Relaxed structures from a DFT study of interstitial Ag in GaAlSb2 (P-4m2)

They can include metastable forms and reference structures, such as a clean host or a free molecule. Learned potentials proposed many of the starting structures, and made any amorphous part.

A periodic cell (AgAl12Ga12Sb24, charge +1), relaxed in r2SCAN+rVV10 with forces of up to 0.12 eV/Å left:
49
Lattice="-4.3383 -8.6766 -6.1288 4.3383 -8.6766 6.1288 -8.6766 4.3383 6.1288" pbc="T T T"
Al -6.489 -6.514 -3.038
Sb -2.184 -13.026 -1.573
Sb -2.163 -8.675 -1.564
Sb -6.519 -8.688 -1.537
Sb -2.162 -4.354 -1.526
Sb -6.483 -4.33 -1.537
Ga -4.334 -8.73 -0.052
Ga -4.326 -4.417 0.002
Ga -8.678 -4.299 -0.047
Ga -0.15 -13.069 0.108
Sb -4.304 -10.97 1.365
Sb -0.001 -15.25 1.54
Sb 0.046 -10.834 1.485
Sb -4.342 -6.6 1.526
Sb -8.697 -6.473 1.463
Sb 0.008 -6.524 1.487
Sb 0.012 -2.186 1.494
Sb -8.676 -2.147 1.493
Sb -4.315 -2.277 1.556
Al -6.583 -10.855 2.98
Al -2.079 -10.849 3.035
Al -10.843 -6.496 3.034
Al -6.551 -6.492 3.024
Al -2.146 -6.515 3.037
Al -6.514 -2.151 3.04
Al -10.828 -2.161 3.051
Al -2.132 -2.172 3.06
Ag -4.362 -9.592 3.716
Sb -6.524 -4.326 4.55
Sb -6.504 -12.994 4.552
Sb 2.196 -8.683 4.58
Sb -6.711 -8.615 4.625
Sb -2.188 -4.349 4.568
Sb -6.521 0.012 4.565
Sb -1.995 -8.621 4.664
Ga -0.018 -4.536 6.045
Ga -8.678 -4.34 6.083
Ga -4.365 -4.314 6.073
Ga -8.665 -0.016 6.115
Ga -4.361 0.036 6.085
Ga 0.148 -8.782 6.241
Ga -4.365 -8.613 6.181
Sb -4.346 -6.444 7.634
Sb -4.38 -2.145 7.571
Sb 0.022 -6.584 7.683
Al -6.499 -6.525 9.2
Al -2.178 -6.502 9.172
Al -6.51 -2.185 9.165
Ga -4.316 -4.365 12.226

A periodic cell (AgAl12Ga12Sb24, charge +1), relaxed in r2SCAN+rVV10:
49
Lattice="-4.3383 -8.6766 -6.1288 4.3383 -8.6766 6.1288 -8.6766 4.3383 6.1288" pbc="T T T"
Al -2.173 -6.504 -3.059
Al -2.17 -10.844 -3.048
Al -6.63 -6.513 -2.969
Sb -2.174 -13.019 -1.533
Sb -6.507 -8.703 -1.504
Sb -2.17 -8.673 -1.532
Sb -6.501 -4.314 -1.514
Sb -2.163 -4.334 -1.535
Ga -4.34 -12.992 -0.011
Ga -0.023 -12.999 0.007
Ga -8.666 -8.683 0.021
Ga -4.328 -8.682 0.003
Ga -0.017 -8.665 0.007
Ga -8.667 -4.34 0.006
Ga -4.323 -4.344 -0.006
Ga -0.015 -4.339 0.014
Ga -0.016 -0.008 -0.002
Sb -4.335 -10.844 1.523
Sb 0.003 -10.835 1.521
Sb -8.697 -6.507 1.52
Sb -4.315 -6.509 1.506
Sb -0.005 -6.505 1.525
Sb -4.309 -2.175 1.505
Sb 0.017 -2.167 1.523
Sb -0.115 -15.183 1.597
Sb -8.566 -2.162 1.605
Al -6.511 -10.844 3.05
Al -6.501 -6.407 2.989
Al -2.167 -10.844 3.054
Al 2.157 -10.842 3.075
Al -2.166 -6.505 3.074
Al 2.16 -6.504 3.063
Al -2.153 -2.171 3.059
Al -6.381 -2.177 3.156
Sb -6.506 -13.107 4.517
Sb -6.517 -8.589 4.528
Sb -2.158 -8.682 4.59
Sb 2.168 -8.668 4.591
Sb -6.5 -4.35 4.647
Sb -2.164 -4.335 4.596
Sb -6.504 0 4.643
Ag -6.505 -10.858 6.142
Ga -4.319 -8.671 6.117
Ga 0.006 -8.686 6.12
Ga -4.311 -4.339 6.138
Sb -4.369 -6.514 7.642
Sb -0.005 -6.503 7.613
Sb -4.351 -2.176 7.657
Al -2.179 -6.619 9.114

A periodic cell (AgAl12Ga12Sb24, charge +1), relaxed in HSE06:
49
Lattice="-4.3383 -8.6766 -6.1288 4.3383 -8.6766 6.1288 -8.6766 4.3383 6.1288" pbc="T T T"
Al -6.526 -6.527 -3.06
Al -2.16 -10.924 -3.005
Al -2.168 -6.445 -3.007
Sb -6.45 -4.335 -1.569
Sb -2.175 -13.066 -1.492
Sb -6.512 -8.677 -1.523
Sb -2.164 -8.686 -1.501
Sb -2.165 -4.298 -1.496
Ga -8.597 -4.342 -0.062
Ga -4.359 -8.678 0.01
Ga -4.332 -4.339 0.029
Sb -0.016 -15.164 1.527
Sb -4.335 -10.848 1.522
Sb 0 -10.843 1.523
Sb -8.653 -6.539 1.524
Sb -4.33 -6.512 1.527
Sb -0.001 -6.511 1.529
Ag -10.836 -4.345 1.526
Sb -4.336 -2.166 1.529
Sb -0.011 -2.187 1.53
Sb -8.66 -2.146 1.521
Al -6.507 -10.823 3.047
Al -2.169 -10.824 3.054
Al -6.487 -6.498 3.075
Al -2.166 -6.507 3.068
Al -6.494 -2.185 3.077
Al -2.18 -2.162 3.084
Sb -6.507 -13.014 4.55
Sb -6.512 -8.673 4.588
Sb -2.174 -8.674 4.597
Sb 2.111 -8.684 4.563
Sb -6.493 -4.342 4.602
Sb -2.168 -4.34 4.592
Sb -6.508 -0.011 4.588
Ga -8.661 -8.658 6.125
Ga -4.349 -8.659 6.108
Ga -0.023 -8.678 6.142
Ga 4.26 -8.673 6.066
Ga -8.644 -4.335 6.137
Ga -4.327 -4.343 6.129
Ga -0.021 -4.339 6.14
Ga -8.654 -0.018 6.128
Ga -4.35 -0.027 6.117
Sb -4.335 -6.51 7.647
Sb -4.338 -2.179 7.648
Sb -0.004 -6.509 7.652
Al -6.504 -6.515 9.173
Al -2.172 -6.533 9.182
Al -6.505 -2.171 9.176

A periodic cell (AgAl12Ga12Sb24, net moment 1 μB), relaxed in HSE06 with forces of up to 0.15 eV/Å left:
49
Lattice="-4.3383 -8.6766 -6.1288 4.3383 -8.6766 6.1288 -8.6766 4.3383 6.1288" pbc="T T T"
Al -6.512 -6.526 -3.065
Al -2.16 -10.884 -3.025
Al -2.18 -6.481 -3.026
Sb -6.44 -4.329 -1.59
Sb -2.194 -13.055 -1.509
Sb -6.486 -8.681 -1.526
Sb -2.164 -8.682 -1.489
Sb -2.179 -4.311 -1.507
Ga -4.331 -8.682 0.041
Ga -8.593 -4.335 -0.042
Ga -4.339 -4.331 0.024
Sb -0.018 -15.17 1.516
Sb -4.35 -10.865 1.537
Sb 0.007 -10.849 1.508
Sb -8.661 -6.536 1.517
Sb -4.339 -6.498 1.538
Sb 0.002 -6.492 1.524
Ag -10.829 -4.345 1.527
Sb -4.338 -2.165 1.536
Sb -0.009 -2.2 1.53
Sb -8.671 -2.139 1.526
Al -2.157 -10.825 3.036
Al 2.159 -10.856 3.055
Al -6.514 -10.842 3.06
Al -6.503 -6.503 3.072
Al -2.161 -6.5 3.06
Al -6.504 -2.175 3.07
Al -2.171 -2.168 3.078
Sb -6.496 -13.019 4.572
Sb -6.51 -8.676 4.589
Sb -2.157 -8.672 4.58
Sb 2.124 -8.683 4.555
Sb -6.503 -4.339 4.591
Sb -2.172 -4.34 4.599
Sb -6.509 -0.005 4.587
Ga -8.68 -8.668 6.116
Ga -4.328 -8.661 6.113
Ga -0.005 -8.678 6.138
Ga 4.285 -8.681 6.086
Ga -8.647 -4.33 6.147
Ga -4.341 -4.341 6.13
Ga -8.668 -0.008 6.123
Ga -4.33 -0.026 6.115
Ga -0.023 -4.353 6.151
Sb -4.349 -6.504 7.649
Sb -0.01 -6.516 7.668
Sb -4.341 -2.185 7.654
Al -2.181 -6.521 9.185
Al -6.511 -2.17 9.185

A periodic cell (AgAl12Ga12Sb24, charge -1), relaxed in HSE06:
49
Lattice="-4.3383 -8.6766 -6.1288 4.3383 -8.6766 6.1288 -8.6766 4.3383 6.1288" pbc="T T T"
Al -2.28 -10.829 -3.144
Al -6.556 -6.488 -3.097
Al -2.28 -6.513 -3.13
Sb -2.35 -8.679 -1.694
Sb -2.186 -12.945 -1.554
Sb -6.585 -8.661 -1.572
Sb -2.23 -4.381 -1.556
Sb -6.578 -4.337 -1.541
Ag -0.194 -8.674 -0.194
Ga -4.396 -8.674 -0.083
Ga -4.337 -12.977 -0.021
Ga -0.032 -12.986 -0.036
Ga -8.738 -4.323 -0.006
Ga -4.396 -4.347 -0.022
Ga -0.075 -4.338 -0.042
Sb -0.08 -15.149 1.447
Sb -0.071 -2.16 1.418
Sb -0.056 -10.9 1.529
Sb -4.358 -10.813 1.499
Sb -8.728 -6.485 1.521
Sb -4.367 -6.528 1.48
Sb -0.052 -6.442 1.513
Sb -4.385 -2.166 1.491
Sb -8.738 -2.148 1.509
Al -6.531 -10.804 3.028
Al -6.517 -6.48 3.027
Al -2.194 -6.493 3.035
Al -6.543 -2.136 3.027
Al -2.2 -2.14 3.008
Al 2.111 -10.884 3.065
Al -2.191 -10.847 3.059
Al 2.107 -6.446 3.064
Sb -6.463 -4.299 4.507
Sb -2.12 -4.309 4.532
Sb -6.556 -12.975 4.564
Sb -2.189 -8.662 4.572
Sb 2.105 -8.668 4.584
Sb -6.538 -8.644 4.57
Sb -6.572 0.024 4.57
Ga -4.27 -4.285 6.044
Ga -4.362 -8.667 6.098
Ga -0.035 -8.662 6.135
Ga 4.281 -8.647 6.088
Ga -4.399 0.052 6.094
Ga -6.801 -4.324 7.451
Sb -4.368 -6.487 7.615
Sb -0.051 -6.473 7.629
Sb -4.374 -2.105 7.627
Al -2.213 -6.478 9.176

A periodic cell (AgAl12Ga12Sb24, charge +1), relaxed in DD-RSH-CAM:
49
Lattice="-4.3383 -8.6766 -6.1288 4.3383 -8.6766 6.1288 -8.6766 4.3383 6.1288" pbc="T T T"
Al -6.526 -6.528 -3.061
Al -2.16 -10.928 -3.002
Al -2.168 -6.441 -3.004
Sb -6.444 -4.335 -1.58
Sb -2.175 -13.071 -1.494
Sb -6.512 -8.677 -1.529
Sb -2.163 -8.685 -1.505
Sb -2.164 -4.294 -1.498
Ga -8.59 -4.343 -0.066
Ga -4.358 -8.679 0.011
Ga -4.332 -4.339 0.031
Sb -0.016 -15.165 1.533
Sb -4.335 -10.848 1.528
Sb -0.001 -10.843 1.529
Sb -8.653 -6.539 1.53
Sb -4.33 -6.513 1.534
Sb -0.002 -6.51 1.535
Ag -10.836 -4.344 1.526
Sb -4.336 -2.166 1.535
Sb -0.011 -2.187 1.537
Sb -8.659 -2.147 1.527
Al -6.506 -10.823 3.048
Al -2.169 -10.823 3.054
Al -6.488 -6.498 3.074
Al -2.167 -6.507 3.069
Al -6.494 -2.185 3.077
Al -2.181 -2.162 3.083
Sb -6.507 -13.014 4.546
Sb -6.512 -8.673 4.581
Sb -2.175 -8.673 4.591
Sb 2.105 -8.683 4.553
Sb -6.493 -4.342 4.596
Sb -2.167 -4.339 4.585
Sb -6.507 -0.011 4.581
Ga -8.66 -8.659 6.126
Ga -4.349 -8.659 6.108
Ga -0.025 -8.678 6.142
Ga 4.254 -8.673 6.062
Ga -8.644 -4.335 6.138
Ga -4.326 -4.343 6.128
Ga -0.022 -4.339 6.141
Ga -8.652 -0.017 6.129
Ga -4.35 -0.027 6.117
Sb -4.335 -6.51 7.653
Sb -0.005 -6.509 7.658
Sb -4.337 -2.179 7.654
Al -6.505 -6.515 9.171
Al -2.172 -6.532 9.182
Al -6.505 -2.171 9.174

A periodic cell (AgAl12Ga12Sb24, net moment 1 μB), relaxed in DD-RSH-CAM:
49
Lattice="-4.3383 -8.6766 -6.1288 4.3383 -8.6766 6.1288 -8.6766 4.3383 6.1288" pbc="T T T"
Al -6.511 -6.529 -3.065
Al -2.164 -10.895 -3.019
Al -2.177 -6.47 -3.016
Sb -6.434 -4.332 -1.601
Sb -2.194 -13.062 -1.509
Sb -6.487 -8.681 -1.528
Sb -2.168 -8.684 -1.489
Sb -2.176 -4.299 -1.508
Ga -8.577 -4.335 -0.052
Ga -4.336 -8.682 0.045
Ga -4.338 -4.331 0.024
Sb -0.018 -15.169 1.522
Sb -4.346 -10.864 1.544
Sb 0.004 -10.847 1.509
Sb -8.656 -6.534 1.526
Sb -4.34 -6.498 1.543
Sb 0 -6.496 1.53
Ag -10.827 -4.345 1.527
Sb -4.338 -2.166 1.54
Sb -0.019 -2.202 1.533
Sb -8.666 -2.138 1.529
Al 2.158 -10.855 3.049
Al -2.155 -10.824 3.037
Al -6.515 -10.84 3.057
Al -6.499 -6.504 3.077
Al -2.163 -6.5 3.063
Al -6.501 -2.172 3.071
Al -2.175 -2.169 3.083
Sb 2.118 -8.685 4.544
Sb -6.495 -13.018 4.561
Sb -6.51 -8.678 4.586
Sb -2.158 -8.672 4.576
Sb -6.503 -4.337 4.586
Sb -2.174 -4.341 4.598
Sb -6.507 -0.005 4.585
Ga -8.68 -8.668 6.115
Ga -4.329 -8.658 6.112
Ga -0.006 -8.679 6.137
Ga 4.272 -8.682 6.078
Ga -8.647 -4.329 6.144
Ga -4.343 -4.341 6.131
Ga -8.667 -0.013 6.123
Ga -4.331 -0.022 6.116
Ga -0.024 -4.353 6.153
Sb -4.347 -6.505 7.655
Sb -0.007 -6.517 7.671
Sb -4.343 -2.181 7.656
Al -2.178 -6.524 9.184
Al -6.512 -2.171 9.182

A periodic cell (AgAl12Ga12Sb24, charge -1), relaxed in DD-RSH-CAM with forces of up to 0.16 eV/Å left:
49
Lattice="-4.3383 -8.6766 -6.1288 4.3383 -8.6766 6.1288 -8.6766 4.3383 6.1288" pbc="T T T"
Al -2.283 -10.83 -3.149
Al -6.557 -6.488 -3.096
Al -2.283 -6.512 -3.135
Sb -2.354 -8.679 -1.706
Sb -2.184 -12.94 -1.558
Sb -6.586 -8.662 -1.577
Sb -2.232 -4.388 -1.56
Sb -6.579 -4.337 -1.546
Ag -0.2 -8.676 -0.2
Ga -4.395 -8.674 -0.083
Ga -4.335 -12.977 -0.019
Ga -0.029 -12.98 -0.037
Ga -8.738 -4.323 -0.005
Ga -4.397 -4.348 -0.02
Ga -0.075 -4.345 -0.044
Sb -0.084 -15.145 1.449
Sb -0.073 -2.163 1.418
Sb -0.053 -10.897 1.541
Sb -4.358 -10.812 1.506
Sb -8.728 -6.485 1.528
Sb -4.366 -6.53 1.488
Sb -0.049 -6.447 1.522
Sb -4.386 -2.166 1.497
Sb -8.738 -2.148 1.516
Al -6.532 -10.804 3.028
Al -6.518 -6.478 3.028
Al -2.193 -6.494 3.035
Al -6.543 -2.136 3.028
Al -2.2 -2.139 3.006
Al 2.114 -10.889 3.069
Al -2.192 -10.846 3.061
Al 2.108 -6.442 3.068
Sb -6.46 -4.298 4.504
Sb -2.115 -4.308 4.524
Sb -6.555 -12.975 4.557
Sb -2.188 -8.661 4.568
Sb 2.105 -8.668 4.576
Sb -6.535 -8.643 4.563
Sb -6.572 0.025 4.564
Ga -4.264 -4.284 6.043
Ga -4.362 -8.667 6.098
Ga -0.034 -8.662 6.135
Ga 4.282 -8.646 6.087
Ga -4.4 0.053 6.095
Ga -6.799 -4.325 7.453
Sb -4.37 -6.485 7.62
Sb -0.053 -6.473 7.636
Sb -4.377 -2.105 7.634
Al -2.216 -6.477 9.175

A periodic cell (AgAl12Ga12Sb24, net moment 1 μB), relaxed in HSE06 with forces of up to 0.12 eV/Å left:
49
Lattice="-4.3383 -8.6766 -6.1288 4.3383 -8.6766 6.1288 -8.6766 4.3383 6.1288" pbc="T T T"
Al -2.201 -10.854 -3.102
Al -6.53 -6.525 -3.039
Sb -2.171 -4.341 -1.553
Sb -2.19 -13.038 -1.521
Sb -6.51 -8.699 -1.523
Sb -2.192 -8.671 -1.536
Sb -6.507 -4.337 -1.541
Ga -4.347 -8.684 0.014
Ga -8.681 -4.318 -0.031
Ga -4.332 -4.323 -0.018
Ga -0.018 -4.315 -0.014
Ga -0.001 -13.091 0.062
Ga -0.012 -8.593 0.068
Sb -4.34 -10.852 1.537
Sb -8.667 -6.499 1.474
Sb -4.309 -6.497 1.497
Sb -8.678 -2.174 1.525
Sb -4.332 -2.169 1.52
Sb -0.025 -2.163 1.498
Sb -0.019 -15.264 1.572
Sb 0.007 -10.85 1.551
Sb -0.003 -6.418 1.571
Al -6.466 -6.502 3.042
Al -6.518 -10.856 3.062
Al -2.17 -10.838 3.077
Al -2.177 -6.5 3.086
Al 2.174 -6.507 3.073
Al -10.845 -2.172 3.061
Al -6.504 -2.155 3.053
Al -2.17 -2.181 3.063
Sb -6.518 -13.02 4.584
Sb -6.487 -8.696 4.603
Sb -2.167 -8.671 4.608
Sb 2.171 -8.664 4.597
Ag -8.679 -6.497 4.607
Sb -6.497 -4.303 4.605
Sb -2.184 -4.336 4.61
Sb -6.525 -0.002 4.594
Ga -4.326 -8.671 6.147
Ga 0.006 -8.674 6.13
Ga -0.016 -4.337 6.141
Ga -4.349 -0.012 6.105
Ga -4.337 -4.333 6.152
Sb -4.332 -6.504 7.662
Sb -0.004 -6.507 7.657
Sb -4.348 -2.162 7.657
Al -6.493 -6.498 9.207
Al -2.167 -6.512 9.198
Ga -4.342 -4.347 12.247

A periodic cell (AgAl12Ga12Sb24, net moment 1 μB), relaxed in DD-RSH-CAM with forces of up to 0.10 eV/Å left:
49
Lattice="-4.3383 -8.6766 -6.1288 4.3383 -8.6766 6.1288 -8.6766 4.3383 6.1288" pbc="T T T"
Al -2.208 -10.855 -3.108
Al -6.535 -6.524 -3.033
Sb -2.172 -4.34 -1.564
Sb -2.187 -13.036 -1.527
Sb -6.512 -8.7 -1.527
Sb -2.186 -8.673 -1.543
Sb -6.506 -4.334 -1.545
Ga -4.344 -8.69 0.01
Ga -8.681 -4.319 -0.03
Ga -4.329 -4.321 -0.018
Ga -0.018 -4.317 -0.02
Ga -0.001 -13.099 0.07
Ga -0.009 -8.583 0.076
Sb -4.339 -10.852 1.544
Sb -8.667 -6.499 1.481
Sb -4.303 -6.499 1.499
Sb -8.677 -2.173 1.531
Sb -4.332 -2.167 1.526
Sb -0.032 -2.165 1.499
Sb -0.022 -15.267 1.585
Sb 0.006 -10.849 1.555
Sb -0.002 -6.411 1.585
Al -6.457 -6.503 3.035
Al -6.516 -10.854 3.063
Al -2.168 -10.838 3.076
Al -2.177 -6.501 3.091
Al 2.178 -6.506 3.076
Al -10.844 -2.174 3.062
Al -6.503 -2.157 3.054
Al -2.171 -2.181 3.065
Sb -6.518 -13.019 4.577
Sb -6.49 -8.695 4.597
Sb -2.169 -8.674 4.602
Sb 2.171 -8.664 4.59
Ag -8.677 -6.496 4.608
Sb -6.498 -4.305 4.598
Sb -2.185 -4.336 4.605
Sb -6.524 -0.002 4.583
Ga -4.328 -8.671 6.146
Ga 0.006 -8.671 6.129
Ga -0.015 -4.335 6.139
Ga -4.352 -0.011 6.107
Ga -4.338 -4.335 6.152
Sb -4.333 -6.505 7.671
Sb -0.005 -6.504 7.664
Sb -4.346 -2.163 7.663
Al -6.495 -6.498 9.206
Al -2.167 -6.51 9.198
Ga -4.342 -4.346 12.245
